Q: What does PBE+D3 give for Cr2GaC in P6_3/mmc, hexagonal (remark: in its own antiferromagnetic order)?
A: The net magnetic moment is 0.00 μB/atom.

Q: What does vdW-DF2 give for γ′-Fe4N in Pm-3m?
A: The net magnetic moment is 2.03 μB/atom.
In experiments on it, the saturation moment per atom is 1.78 μB (0 K, absolute saturation).

Task: estimate the BEEF-vdW result for HoIr in Pm-3m, cubic (remark: 4f moments left out).
Answer: net magnetic moment 0.00 μB/atom

Q: What does optB88-vdW give for LuCo3B2 in P6/mmm, hexagonal?
A: The net magnetic moment is 0.00 μB/atom.

Task: estimate the r²SCAN+D3 result for Y5Sn3 in P6_3/mcm, hexagonal.
Answer: net magnetic moment 0.00 μB/atom

Q: What does MS2 give for Pb2MnO4 in P-421c (remark: in its own antiferromagnetic order)?
A: The net magnetic moment is 0.00 μB/atom.

Q: What does LDA give for pyrite-type MnS2?
A: The net magnetic moment is 0.33 μB/atom.

Q: What does RPBE give for BaCuB2O5 in C2, monoclinic (remark: in its own antiferromagnetic order)?
A: The net magnetic moment is 0.00 μB/atom.

Q: What does r²SCAN+rVV10 give for brownmillerite Sr2Co2O5 in Ima2, orthorhombic (remark: in its own antiferromagnetic order)?
A: The net magnetic moment is 0.00 μB/atom.

Q: What does PBEsol give for LaV2Al20 in Fd-3m, cubic?
A: The net magnetic moment is 0.00 μB/atom.

Task: estimate the r²SCANh result for CuCrO2 in R-3m, rhombohedral (remark: in its own antiferromagnetic order).
Answer: net magnetic moment 0.00 μB/atom

Task: estimate the PBE result for anti-CdCl2-type Y2C.
Answer: net magnetic moment 0.13 μB/atom

Q: What does HSE06 give for LuCo3 in R-3m, rhombohedral?
A: The net magnetic moment is 1.17 μB/atom.

Task: estimate the r²SCAN+D3 result for orthorhombic VIr.
Answer: net magnetic moment 0.00 μB/atom

Task: estimate the HSE06+D3 result for MnPSe3 in R-3, rhombohedral (remark: D3 may have made this false; in its own antiferromagnetic order).
Answer: net magnetic moment 0.00 μB/atom

Q: What does r²SCAN0 give for YMnO3 in P63cm?
A: The net magnetic moment is 0.27 μB/atom.
In the lab, YMnO3 (hexagonal, P63cm) shows a saturation moment per atom of 0.04 μB (in a saturating field, average per Mn over oxygen-deficient strained film on Al2O3 with coexisting ferromagnetic and antiferromagnetic regions, SQUID magnetometry).

Q: What does vdW-DF3-opt2 give for CrBr3 in R-3?
A: The net magnetic moment is 0.75 μB/atom.
In experiments on it, the saturation moment per atom is 0.75 μB (BiI3 type, saturation magnetization, easy axis c).

Task: estimate the r²SCAN0 result for tetragonal Mo5Si3 in I4/mcm, tetragonal.
Answer: net magnetic moment 0.14 μB/atom

Task: estimate the r²SCAN0 result for orthorhombic LaFeO3 (remark: in its own antiferromagnetic order).
Answer: net magnetic moment 0.00 μB/atom
As measured, it has a saturation moment per atom of 0.0088 μB (orthorhombic perovskite, single crystal, in a saturating field, weak ferromagnetic moment of canted antiferromagnet, bulk).

Q: What does HSE06+D3 give for NaVSi2O6 pyroxene (remark: in its own antiferromagnetic order)?
A: The net magnetic moment is 0.00 μB/atom.

Q: What does vdW-DF-cx give for Nd3Te4 in I-43d (remark: 4f moments left out)?
A: The net magnetic moment is 0.00 μB/atom.

Q: What does RPBE give for Sr2CuO2Br2 in I4/mmm, tetragonal (remark: it relaxed far from the starting structure)?
A: The net magnetic moment is 0.00 μB/atom.

Q: What does revPBE+D3 give for Fe2BP3O12 in P6_3/m, hexagonal (remark: D3 may have made this false; in its own antiferromagnetic order)?
A: The net magnetic moment is 0.00 μB/atom.

Task: estimate the RPBE result for L21 Co2MnSn.
Answer: net magnetic moment 1.27 μB/atom
In the lab, Co2MnSn (Fm-3m) shows a saturation moment per atom of 1.24 μB (low temperature compared to Tc, SQUID magnetometry).

Task: estimate the RPBE result for YCrO4 in I41/amd.
Answer: net magnetic moment 0.17 μB/atom

Task: estimate the HSE06+D3 result for LaRu4P12 in Im-3.
Answer: net magnetic moment 0.00 μB/atom

Task: estimate the LAK result for Cu3Au-type ScPt3.
Answer: net magnetic moment 0.06 μB/atom

Q: What does PBE+D3 give for CuSO4 in Pnma, orthorhombic (remark: in its own antiferromagnetic order)?
A: The net magnetic moment is 0.00 μB/atom.

Q: What does r²SCAN+D3 give for Ba3Cr2O8 in R-3m (remark: in its own antiferromagnetic order)?
A: The net magnetic moment is 0.00 μB/atom.

Task: estimate the revPBE+D3 result for Cr2SiO4 in Fddd, orthorhombic (remark: D3 may have made this false; in its own antiferromagnetic order).
Answer: net magnetic moment 0.00 μB/atom

Task: estimate the RPBE result for Rh2FeSn in I4/mmm, tetragonal.
Answer: net magnetic moment 1.00 μB/atom
When it is measured, the saturation moment per atom is 0.925 μB (tetragonally distorted Heusler, 4.2 K).

Q: What does rVV10 give for full-Heusler Pd2HfGa?
A: The net magnetic moment is 0.00 μB/atom.